Calculated properties

Compound, Space group, System, Functional, Remark, Result, measured
"hydroxylated monoclinic ZrO2(-111), with 4.5 bridging OH per nm²", -, "reaction O-H* + Ru(dmbd)(CO)3 → O-Ru(CO)3(dmbd·H)* (Ru(dmbd)(CO)3 = tricarbonyl(2,3-dimethylbutadiene)ruthenium), 1.33 nm² cell", ωB97M-V//r2SCAN+rVV10, r2SCAN+rVV10 missed its lab check on barriers; a higher saddle may lie on the way; a lower path may exist, energy barrier with respect to the adsorbed state 1.77 eV; apparent activation energy relative to the separated reactants 0.74 eV, -
gas-phase dissociative ionization e⁻ + AlHMe → AlMe⁺ + H + 2 e⁻, -, -, PBE0-D3(BJ)//ωB97X-D3(BJ), not checked against measurements, thermodynamic threshold energy at 0 K 9.65 eV, -
Sn on Ti's site in amorphous TiSi, -, mean over sites, PBEsol on r2SCAN geometries, not checked against measurements; a learned potential made the glass; some hops differ from the host atom's; sites were chosen for an easy hop of the host's atom, "vacancy binding energy, E_b, with a neighbouring Ti vacancy (positive if attractive) 0.08 eV", -
La2RhSi3, P6/mmm, r2SCAN structure, HSE06 + Boltzmann transport with a constant mean free path, the same calculation in r2SCAN missed its lab check, low-field Hall coefficient R_0 for H ∥ a at T = 295 K -0.076 ×10⁻¹⁰ m³/C; ordinary weak-field Hall coefficient at 295 K with the field along the c axis (negative for electron-like carriers) 24.6 ×10⁻¹⁰ m³/C; orientationally averaged weak-field ordinary Hall coefficient at 295 K 8.15 ×10⁻¹⁰ m³/C, -
the gas-phase abstraction Ir(EtCp)(cod) + H → Ir(cyclo[CH2CH2CHCHCH2CHCHCH])(EtCp) + H2, -, "cod: 1,5-cyclooctadiene", transition-state theory with Eckart tunneling on ωB97M-V//ωB97X-D3(BJ), not checked against measurements, log10 k_HPL at 100 °C (k in cm³/molecule/s) -13.1; log10 k_HPL at 200 °C (k in cm³/molecule/s) -12.6; log10 k_HPL at 300 °C (k in cm³/molecule/s) -12.3; log10 k_HPL at 400 °C (k in cm³/molecule/s) -12.0, -
gas-phase reaction BaH2 → BaH + H, -, -, ωB97M-V//PBE0-D3(BJ), not checked against measurements, bond dissociation energy at 298 K (as an enthalpy) 251.7 kJ/mol; Gibbs free energy of reaction at 298 K and 1 bar 224 kJ/mol; Gibbs free energy of reaction at 500 K and 1 bar 205 kJ/mol; Gibbs free energy of reaction at 700 K and 1 bar 185 kJ/mol, -
4H-SiC, P63mc, "N on C's site, on the 2b site with 4 Si neighbours at a mean 1.88 Å", DD-RSH-CAM + a hydrogenic model with r2SCAN's band mass, this method missed its lab check, ε(+/0) − E_v 3.29 eV; donor ionization energy (+/0) 0.05 eV, "SiC (4H, P63mc): defect level below the conduction band 0.05 eV (for N, donor), defect level below the conduction band 52 meV (for N, donor, h site)"
low-density non-crystalline InGaZnO4 (mass density 5.24 g/cm³), -, "O atom (bonded to 3 In; to 4 In without the defect; 3.60 Å from the defect) at an O vacancy (charge 0; the missing O was bonded to 3 In and 1 Zn; nearest metals In at 1.5 Å, In at 2.0 Å, Zn at 2.8 Å, In at 2.8 Å and In at 3.3 Å)", HSE06 on r2SCAN geometries, "such values missed their lab check; a learned potential made the glass; the sign means little, as η is near 1", ¹⁷O quadrupole coupling constant (C_Q) -3.04 MHz, -
vapor-phase SiCl2 insertion into a bond of SiF4 producing SiCl2FSiF3, -, -, ωB97X-D3(BJ), -, "ΔS‡(298 K, 1 bar) relative to separated reactants on the singlet surface -155.0 J/(mol K); ZPE(TS) − ΣZPE(isolated reactants) for the singlet path 1.5 kJ/mol", -
the Σ3 (77-5)/(-1 -1 11)[1-10] asymmetric tilt grain boundary in rock-salt MgO, -, -, r²SCAN, not checked against measurements; a lower structure may exist, E_GB 2.560 J m⁻²; grain boundary expansion (excess volume per unit area) 0.85 Å, -
amorphous indium gallium zinc oxide with an atomic ratio of In:Ga:Zn = 4:1:1, -, "In atom (bonded to 5 O; to 4 O without the defect; 2.89 Å from the defect) at interstitial H (charge -1; as H on metal; nearest metals In at 1.9 Å, In at 2.1 Å, In at 2.9 Å, In at 3.0 Å and Zn at 3.4 Å)", LAK on r2SCAN geometries, "such values missed their lab check, which had only other elements; a learned potential made the glass; usually not the lowest form at this charge", QCC C_Q for In-115 -114 MHz, -
wurtzite CoO(0001) with 5.7 bridging OH per nm² (a model of native cobalt oxide), -, "H2 adsorbed, 1.40 nm² surface unit cell", r2SCAN+rVV10, not checked against measurements, "molecular E_ads, negative for exothermic adsorption -0.11 eV", -